With r²SCAN, we obtain for tetragonal Cs3Ag2ZnF9 in P4/mmm, #123 a plasma frequency of 2.25 eV, a Fermi-surface rms average of vF of 3.75 ×10⁵ m/s, an interconnect figure of merit ρλ of 38.5 ×10⁻¹⁶ Ω m², a smallest intraband plasma frequency of 0.79 eV, a largest intraband plasma frequency of 2.70 eV and a product of resistivity and electron mean free path along the most favourable axis of 27.6 ×10⁻¹⁶ Ω m².